DFT results

According to r2SCAN+rVV10, the (103) surface of CsCdIn3 (I4mm) has a surface energy of 0.54 J/m².
At the r2SCAN meta-GGA level, the (10-14) surface of LiNbO3-type magnesium titanate (remark: may be polar) shows a surface energy of 2.62 J/m².
According to r2SCAN meta-GGA, the (011) surface of Ti4ON (P2/m) has a surface energy of 2.32 J/m².
At the r2SCAN+rVV10 level, the (10-2) surface of HfSe2S (P21/m) shows a surface energy of 0.29 J/m².
According to r2SCAN meta-GGA, the (100) surface of rock-salt hafnium nitride (Fm-3m) has a surface energy of 1.67 J/m².
According to r2SCAN+rVV10, the (211) surface of In2GeTe4 (I-4) (remark: may be polar) has a surface energy of 0.30 J/m².
At the r2SCAN meta-GGA level, the (011) surface of silicon monosulfide (Pnma) shows a surface energy of 0.06 J/m².
According to r2SCAN meta-GGA, the (10-17) surface of zeta-phase Ta4C3 has a surface energy of 2.16 J/m².
At the r2SCAN meta-GGA level, the (110) surface of Ba2Sn3O8 (C2/m) shows a surface energy of 0.86 J/m².
At the r2SCAN+rVV10 level, the (101) surface of AgCuAl2Te4 (I-4) shows a surface energy of 0.49 J/m².
At the r2SCAN+rVV10 level, the (01-18) surface of Sc4GeTe3 (R-3m) shows a surface energy of 0.69 J/m².
At the r2SCAN meta-GGA level, the (110) surface of Zn2SiTe4 (I-4) shows a surface energy of 0.54 J/m².